Crystal; Functional; Remark; Segregation energy from the same defect in bulk RuAl (negative if bound) [eV]
diffusion of the pair of substitutional Mn and a vacancy on Ru sites along the Σ5 (310)[001] symmetric tilt grain boundary in CsCl-type RuAl; GGA-PBEsol; not checked against measurements; -1.03